{"formula": "orthorhombic ScTi5Ru6 intermetallic", "sg": "Immm", "xc": "r²SCAN", "EFG tensor eigenvalue Vzz for Sc [×10²¹ V/m²]": 0.23, "asymmetry parameter of the electric field gradient at Sc": 0.85, "absolute value of the nuclear quadrupole coupling constant of scandium [MHz]": 1.21, "highest ν_NQR(Sc) [MHz]": 0.240}
{"formula": "EuNi2P4", "sg": "Fddd", "xc": "r²SCAN", "EFG tensor eigenvalue Vzz for Eu [×10²¹ V/m²]": 6.53, "asymmetry parameter of the electric field gradient at Eu": 0.77, "absolute value of the nuclear quadrupole coupling constant of europium [MHz]": 143, "highest ν_NQR(Eu) [MHz]": 39.2, "EFG tensor eigenvalue Vzz for Ni [×10²¹ V/m²]": -1.89, "asymmetry parameter of the electric field gradient at Ni": 0.43}
{"formula": "orthorhombic Sr2Pt3 intermetallic", "sg": "Immm", "xc": "r²SCAN", "EFG tensor eigenvalue Vzz for Sr [×10²¹ V/m²]": -6.11, "asymmetry parameter of the electric field gradient at Sr": 0.37, "absolute value of the nuclear quadrupole coupling constant of strontium [MHz]": 45.0, "highest ν_NQR(Sr) [MHz]": 7.42}
{"formula": "Mg2CoNiAs2", "sg": "Ibam", "xc": "r²SCAN", "EFG tensor eigenvalue Vzz for As [×10²¹ V/m²]": -6.35, "asymmetry parameter of the electric field gradient at As": 0.15, "absolute value of the nuclear quadrupole coupling constant of arsenic [MHz]": 47.8, "highest ν_NQR(As) [MHz]": 24.0}
{"formula": "tetragonal rhodium zinc germanide (Rh5Zn4Ge)", "sg": "P4/mmm", "xc": "r²SCAN", "EFG tensor eigenvalue Vzz for Ge [×10²¹ V/m²]": -2.63, "asymmetry parameter of the electric field gradient at Ge": 0.00, "absolute value of the nuclear quadrupole coupling constant of germanium [MHz]": 12.5, "highest ν_NQR(Ge) [MHz]": 2.08}
{"formula": "Ca2PtGa", "sg": "R3m", "xc": "r2SCAN+rVV10", "EFG tensor eigenvalue Vzz for Ga [×10²¹ V/m²]": 14.0, "asymmetry parameter of the electric field gradient at Ga": 0.00, "absolute value of the nuclear quadrupole coupling constant of gallium [MHz]": 57.9, "highest ν_NQR(Ga) [MHz]": 29.0}
{"formula": "tetragonal Ag2InAl2 intermetallic", "sg": "P4/mbm", "xc": "r²SCAN", "EFG tensor eigenvalue Vzz for Ag [×10²¹ V/m²]": 6.74, "asymmetry parameter of the electric field gradient at Ag": 0.33, "EFG tensor eigenvalue Vzz for In [×10²¹ V/m²]": -15.0, "asymmetry parameter of the electric field gradient at In": 0.00, "absolute value of the nuclear quadrupole coupling constant of indium [MHz]": 279, "highest ν_NQR(In) [MHz]": 46.5}
{"formula": "triclinic C2H16N2Na4O16P4Zn", "sg": "P-1", "xc": "r2SCAN+rVV10", "EFG tensor eigenvalue Vzz for N [×10²¹ V/m²]": 3.58, "asymmetry parameter of the electric field gradient at N": 0.29, "absolute value of the nuclear quadrupole coupling constant of nitrogen [MHz]": 1.77, "highest ν_NQR(N) [MHz]": 1.46}
{"formula": "AuIn2S3Cl", "sg": "R-3m", "xc": "r²SCAN", "EFG tensor eigenvalue Vzz for S [×10²¹ V/m²]": 1.82, "asymmetry parameter of the electric field gradient at S": 0.29, "absolute value of the nuclear quadrupole coupling constant of sulfur [MHz]": 3.06, "highest ν_NQR(S) [MHz]": 1.55, "EFG tensor eigenvalue Vzz for Cl [×10²¹ V/m²]": -1.31, "asymmetry parameter of the electric field gradient at Cl": 0.00}
{"formula": "monoclinic europium americium tantalum oxide (Eu2AmTaO6)", "sg": "P21/c", "xc": "r²SCAN", "EFG tensor eigenvalue Vzz for Eu [×10²¹ V/m²]": -12.3, "asymmetry parameter of the electric field gradient at Eu": 0.91, "absolute value of the nuclear quadrupole coupling constant of europium [MHz]": 269, "highest ν_NQR(Eu) [MHz]": 72.1, "EFG tensor eigenvalue Vzz for Ta [×10²¹ V/m²]": -4.61, "asymmetry parameter of the electric field gradient at Ta": 0.90}
{"formula": "monoclinic Ti8PtSn2 intermetallic", "sg": "C2/m", "xc": "r²SCAN", "EFG tensor eigenvalue Vzz for Sn [×10²¹ V/m²]": 5.31, "asymmetry parameter of the electric field gradient at Sn": 0.30}
{"formula": "trigonal Hg3ZrSe2F6", "sg": "P-3m1", "xc": "r²SCAN", "EFG tensor eigenvalue Vzz for Zr [×10²¹ V/m²]": 2.37, "asymmetry parameter of the electric field gradient at Zr": 0.00, "absolute value of the nuclear quadrupole coupling constant of zirconium [MHz]": 10.1, "highest ν_NQR(Zr) [MHz]": 3.03, "EFG tensor eigenvalue Vzz for Se [×10²¹ V/m²]": -6.21, "asymmetry parameter of the electric field gradient at Se": 0.00}
{"formula": "SrAu2Al4", "sg": "Pnma", "xc": "r²SCAN", "EFG tensor eigenvalue Vzz for Sr [×10²¹ V/m²]": 2.13, "asymmetry parameter of the electric field gradient at Sr": 0.46, "absolute value of the nuclear quadrupole coupling constant of strontium [MHz]": 15.7, "highest ν_NQR(Sr) [MHz]": 2.58}
{"formula": "tetragonal LaZrIn6 intermetallic", "sg": "P4/mmm", "xc": "r²SCAN", "EFG tensor eigenvalue Vzz for La [×10²¹ V/m²]": 4.56, "asymmetry parameter of the electric field gradient at La": 0.00, "absolute value of the nuclear quadrupole coupling constant of lanthanum [MHz]": 22.7, "highest ν_NQR(La) [MHz]": 4.87, "EFG tensor eigenvalue Vzz for Zr [×10²¹ V/m²]": -4.10, "asymmetry parameter of the electric field gradient at Zr": 0.00}
{"formula": "orthorhombic MgAuZn intermetallic", "sg": "Cmcm", "xc": "r²SCAN", "EFG tensor eigenvalue Vzz for Mg [×10²¹ V/m²]": 0.46, "asymmetry parameter of the electric field gradient at Mg": 0.01, "absolute value of the nuclear quadrupole coupling constant of magnesium [MHz]": 2.23, "highest ν_NQR(Mg) [MHz]": 0.668, "EFG tensor eigenvalue Vzz for Zn [×10²¹ V/m²]": 8.11, "asymmetry parameter of the electric field gradient at Zn": 0.14}
{"formula": "triclinic yttrium silver uranium selenide (Y2Ag2USe6)", "sg": "P-1", "xc": "r2SCAN+rVV10", "EFG tensor eigenvalue Vzz for Ag [×10²¹ V/m²]": -7.59, "asymmetry parameter of the electric field gradient at Ag": 0.71, "EFG tensor eigenvalue Vzz for Y [×10²¹ V/m²]": 2.05, "asymmetry parameter of the electric field gradient at Y": 0.46}